Computed values

formula  space group  system  measured  method  remark  result
Mg₃Mn₃Se₄Te₂  P3m1  under biaxial strain of +1% in the (0001) plane  -  hybrid DFT (HSE06)  not the ground state  lattice parameter a 4.359 Å; unit cell dimension c 21.03 Å; crystal density 3.881 g/cm3; average nearest-neighbor distance 2.607 Å; minimum first-shell coordination distance d_min of Se 2.560 Å; maximum first-shell bond length around selenium 2.630 Å
Mg4IrNiIn2  P-6m2  -  -  DFT (r2SCAN)  -  lattice parameter a 4.560 Å; unit cell dimension c 8.394 Å; crystal density 6.347 g/cm3; average nearest-neighbor distance 2.689 Å
LiBeP  P4/nmm  -  a = 3.617, c = 6.032 Å (anti-PbFCl type), density = 1.98 g/cm³ (anti-PbFCl type)  DFT-PBEsol  -  lattice parameter a 3.582 Å; unit cell dimension c 5.952 Å; crystal density 2.041 g/cm3; average nearest-neighbor distance 2.329 Å; minimum first-shell coordination distance d_min of P 2.217 Å; maximum first-shell bond length around phosphorus 2.217 Å
Ti₂Ru₃Al  P4/mmm  under biaxial strain of +2.4% in the (001) plane  -  DFT (r2SCAN)  -  lattice parameter a 3.121 Å; unit cell dimension c 8.938 Å; crystal density 8.126 g/cm3; average nearest-neighbor distance 2.653 Å; minimum first-shell coordination distance d_min of Al 2.653 Å; maximum first-shell bond length around aluminum 2.653 Å
Mg₃Zn₃Se₅Te  P3m1  -  -  DFT (r2SCAN)  -  lattice parameter a 4.162 Å; unit cell dimension c 20.40 Å; crystal density 4.295 g/cm3; average nearest-neighbor distance 2.516 Å
Na₄ZnAs₂  R-3m  -  -  hybrid DFT (HSE06)  -  lattice parameter a 5.108 Å; unit cell dimension c 25.30 Å; crystal density 2.676 g/cm3; average nearest-neighbor distance 2.698 Å; average distance between each As atom and its closest neighbour 2.301 Å
stannite-type Cu₂HgSnS₄  -  -1% uniaxial strain parallel to [110]  unstrained Cu2HgSnS4 (tetragonal, I-42m): density = 5.56 g/cm³ (experimental density); unstrained Cu2HgSnS4 (velikite, stannite type, I-42m): a = 5.554, c = 10.911 Å  DFT (r2SCAN)  -  lattice parameter a 5.559 Å; unit cell dimension c 11.01 Å; crystal density 5.612 g/cm3; average nearest-neighbor distance 2.354 Å; minimum first-shell coordination distance d_min of Cu 2.303 Å; maximum first-shell bond length around copper 2.305 Å
InSbTe₃  Cm  -  -  rVV10  -  lattice parameter a 7.587 Å; lattice parameter b 4.391 Å; unit cell dimension c 10.33 Å; crystal density 6.173 g/cm3; average nearest-neighbor distance 3.035 Å; average distance from Te to its 3 nearest neighbors 3.069 Å
Ca₃ZnO₄  Cmmm  -  -  DFT (r2SCAN)  -  lattice parameter a 6.557 Å; lattice parameter b 9.385 Å; unit cell dimension c 3.303 Å; crystal density 4.078 g/cm3; average nearest-neighbor distance 2.306 Å; minimum first-shell coordination distance d_min of Zn 2.259 Å
Ni₂Al  Cmc2₁  external pressure of 10 GPa  -  DFT (r2SCAN)  -  lattice parameter a 2.529 Å; lattice parameter b 7.988 Å; unit cell dimension c 6.566 Å; crystal density 7.230 g/cm3; average nearest-neighbor distance 2.398 Å; minimum first-shell coordination distance d_min of Al 2.354 Å
antifluorite lithium oxide  -  +3% uniaxial strain parallel to [111]  unstrained Li2O (Fm-3m): density = 2013 kg/m³ (298 K); unstrained Li2O (anti-fluorite, Fm-3m): a = 4.611 Å (298 K)  DFT-PBEsol  -  lattice parameter a 4.613 Å; crystal density 2.023 g/cm3; average nearest-neighbor distance 1.981 Å; minimum first-shell coordination distance d_min of O 1.981 Å; maximum first-shell bond length around oxygen 2.046 Å; ⟨ε⊥⟩ -0.608 %
B₄N₃As  P3m1  -  -  DFT (r2SCAN)  -  lattice parameter a 2.737 Å; unit cell dimension c 9.333 Å; crystal density 4.394 g/cm3; average nearest-neighbor distance 1.615 Å; minimum first-shell coordination distance d_min of As 1.892 Å; maximum first-shell bond length around arsenic 2.068 Å
ordered In₀.₅Ga₀.₅P₀.₅As₀.₅  Pmm2  -3.6% uniaxial strain parallel to [001]  -  DFT (r2SCAN)  -  lattice parameter a 4.115 Å; lattice parameter b 4.141 Å; unit cell dimension c 5.607 Å; crystal density 5.048 g/cm3; average nearest-neighbor distance 2.450 Å; minimum first-shell coordination distance d_min of Ga 2.404 Å
TiV₂Mo  Fm-3m  -  -  DFT (r2SCAN)  -  lattice parameter a 6.159 Å; crystal density 6.984 g/cm3; average nearest-neighbor distance 2.667 Å
ordered Sn₀.₂₅Ge₀.₇₅O₂  P2/m  -  -  DFT (r2SCAN)  -  lattice parameter a 4.484 Å; lattice parameter b 2.958 Å; unit cell dimension c 9.024 Å; crystal density 6.445 g/cm3; average nearest-neighbor distance 1.903 Å; interaxial angle β in the conventional cell 90.34 degrees
Ta₆O  C2/m  under biaxial strain of +1.2% in the (001) plane  -  DFT (r2SCAN)  -  lattice parameter a 4.936 Å; lattice parameter b 9.758 Å; unit cell dimension c 4.811 Å; crystal density 15.87 g/cm3; average nearest-neighbor distance 2.180 Å; minimum first-shell coordination distance d_min of Ta 2.057 Å
Ag2ZnSnS4  I-4  at 2 GPa  Ag2ZnSnS4 (pirquitasite, I-4) at ambient pressure: a = 5.786, c = 10.829 Å (natural mineral), density = 4.822 g/cm³ (X-ray density, natural mineral)  hybrid DFT (HSE06)  -  lattice parameter a 5.781 Å; unit cell dimension c 10.80 Å; crystal density 4.860 g/cm3; average nearest-neighbor distance 2.392 Å; minimum first-shell coordination distance d_min of Sn 2.396 Å; maximum first-shell bond length around tin 2.396 Å
Ac₂PH₂Br  P-3m1  -  -  DFT (r2SCAN)  -  lattice parameter a 4.297 Å; unit cell dimension c 8.460 Å; crystal density 6.961 g/cm3; average nearest-neighbor distance 2.721 Å; average distance from P to its 12 nearest neighbors 3.198 Å
Sc₃In₂AlN₆  Amm2  -  -  hybrid DFT (HSE06)  -  lattice parameter a 4.497 Å; lattice parameter b 4.502 Å; unit cell dimension c 13.40 Å; crystal density 5.821 g/cm3; average nearest-neighbor distance 2.150 Å
BaAuSn  P63/mmc  -  -  DFT (r2SCAN)  -  lattice parameter a 4.715 Å; unit cell dimension c 10.00 Å; crystal density 7.813 g/cm3; average nearest-neighbor distance 3.047 Å; minimum first-shell coordination distance d_min of Ba 3.696 Å; maximum first-shell bond length around barium 3.696 Å
Zn₂HfSnO₆  R3  -  -  hybrid DFT (HSE06)  -  lattice parameter a 5.313 Å; unit cell dimension c 14.14 Å; crystal density 7.550 g/cm3; average nearest-neighbor distance 2.034 Å
ordered Sn₀.₂Ge₀.₁Si₀.₇  R3m  -  -  DFT (r2SCAN)  -  lattice parameter a 4.022 Å; unit cell dimension c 49.48 Å; crystal density 3.642 g/cm3; average nearest-neighbor distance 2.413 Å
BeZnS₂  R3m  under biaxial strain of -0.8% in the (0001) plane  -  DFT (r2SCAN)  -  lattice parameter a 3.601 Å; unit cell dimension c 17.94 Å; crystal density 3.425 g/cm3; average nearest-neighbor distance 2.158 Å; minimum first-shell coordination distance d_min of Zn 2.273 Å; maximum first-shell bond length around zinc 2.314 Å
CaHg₂  C2/m  -  -  DFT-PBEsol  -  lattice parameter a 9.796 Å; lattice parameter b 7.010 Å; unit cell dimension c 4.898 Å; crystal density 10.05 g/cm3; average nearest-neighbor distance 2.989 Å; average distance from Ca to its 14 nearest neighbors 3.354 Å